Formula & Space group & Functional & Result \\
\hline
CuZn2F6 & P42/mnm & r2SCAN+U & nearest neighbours (Cu–F) 1.92 Å; nearest neighbours (Zn–F) 1.96 Å \\
C10H11CdNO8 & P-1 & r2SCAN+rVV10 & nearest neighbours (H–O) 0.98 Å; nearest neighbours (N–H) 1.02 Å; nearest neighbours (H–C) 1.08 Å; nearest neighbours (C–O) 1.23 Å; nearest neighbours (C–C) 1.39 Å; nearest neighbours (Cd–O) 2.23 Å \\
Cr3NiSb4 & P-3m1 & r2SCAN & nearest neighbours (Ni–Sb) 2.67 Å; nearest neighbours (Cr–Ni) 2.70 Å; nearest neighbours (Cr–Sb) 2.75 Å \\
Ba2Ir4Sn3Sb & P-4m2 & r2SCAN & nearest neighbours (Ir–Sb) 2.67 Å; nearest neighbours (Ir–Sn) 2.67 Å; nearest neighbours (Ba–Ir) 3.53 Å \\
Na6CrH8 & Fm-3m & r2SCAN & nearest neighbours (Cr–H) 1.80 Å; nearest neighbours (Na–H) 2.34 Å \\
TiAuAl & F-43m & r2SCAN & nearest neighbours (Au–Al) 2.63 Å; nearest neighbours (Ti–Au) 2.63 Å \\
La2NiCuGe2 & P-6m2 & r2SCAN & nearest neighbours (Cu–Ge) 2.42 Å; nearest neighbours (Ni–Ge) 2.42 Å; nearest neighbours (La–Ni) 3.19 Å \\
HgBi2 & P-3m1 & r2SCAN+rVV10 & nearest neighbours (Bi–Bi) 3.10 Å; nearest neighbours (Hg–Bi) 3.22 Å \\
Zr4IrSi & P4/mcc & r2SCAN & nearest neighbours (Ir–Ir) 2.77 Å; nearest neighbours (Si–Si) 2.77 Å; nearest neighbours (Zr–Ir) 2.81 Å \\
CaZn3In & Cmme & r2SCAN & nearest neighbours (Zn–Zn) 2.44 Å; nearest neighbours (Zn–In) 2.75 Å; nearest neighbours (Ca–Zn) 3.13 Å \\
Sr7Y6SF30 & R-3 & r2SCAN & nearest neighbours (Y–F) 2.25 Å; nearest neighbours (Sr–F) 2.49 Å; nearest neighbours (Y–S) 2.92 Å \\
Ni9InSi2 & P4/mmm & r2SCAN & nearest neighbours (Ni–Si) 2.40 Å; nearest neighbours (Ni–Ni) 2.43 Å; nearest neighbours (Ni–In) 2.51 Å \\
Sr2Ag5Ga2 & P4/mmm & r2SCAN & nearest neighbours (Ga–Ga) 2.61 Å; nearest neighbours (Ag–Ga) 2.62 Å; nearest neighbours (Ag–Ag) 3.13 Å; nearest neighbours (Sr–Ag) 3.13 Å \\
C14H8N2O8 & Aea2 & r2SCAN+rVV10 & nearest neighbours (H–O) 1.00 Å; nearest neighbours (C–H) 1.08 Å; nearest neighbours (C–O) 1.22 Å; nearest neighbours (C–N) 1.33 Å; nearest neighbours (C–C) 1.38 Å \\
C9H9Cl3 & P-1 & r2SCAN+rVV10 & nearest neighbours (C–H) 1.09 Å; nearest neighbours (C–C) 1.39 Å; nearest neighbours (C–Cl) 1.74 Å \\
Pu2F5 & C2/c & r2SCAN+U & nearest neighbours (Pu–F) 2.41 Å \\
ScAgGaSn & Pmmm & r2SCAN & nearest neighbours (Ag–Sn) 3.00 Å; nearest neighbours (Sc–Ga) 3.00 Å \\
RbCuAm2S4 & Cmcm & r2SCAN & nearest neighbours (Cu–S) 2.30 Å; nearest neighbours (Am–S) 2.76 Å; nearest neighbours (Rb–S) 3.28 Å \\
Ac2CuSbS5 & Cmc21 & r2SCAN & nearest neighbours (Cu–S) 2.33 Å; nearest neighbours (Sb–S) 2.51 Å; nearest neighbours (Ac–S) 2.98 Å \\
MgGaF5 & C2221 & r2SCAN & nearest neighbours (Ga–F) 1.84 Å; nearest neighbours (Mg–F) 1.93 Å \\
LaZn2Al5 & Immm & r2SCAN & nearest neighbours (Zn–Al) 2.51 Å; nearest neighbours (La–Zn) 3.20 Å \\
Ag3TiF9 & Cc & r2SCAN & nearest neighbours (Ti–F) 1.83 Å; nearest neighbours (Ag–F) 2.05 Å \\
calcioaravaipaite (Ca2PbAlF9) & - & r2SCAN+rVV10 & nearest neighbours (Al–F) 1.79 Å; nearest neighbours (Ca–F) 2.26 Å; nearest neighbours (Pb–F) 2.33 Å \\
Mn3Rh4Ge & I4/mmm & r2SCAN & nearest neighbours (Mn–Rh) 2.60 Å; nearest neighbours (Rh–Ge) 2.60 Å \\